Computed values

pristine W(110), surface W atom (bonded to H and 10 W; level with the adsorbate-free surface's top heavy atom) beside intact adsorbed SiMe3(NHSiMe3), coverage 0.88 per nm² by r2SCAN+rVV10 (remark: at best metastable, as a reacted form is lower) -> d_W-H 2.17 Å, shortest W–W bond 2.70 Å, largest bonded W–W distance 3.17 Å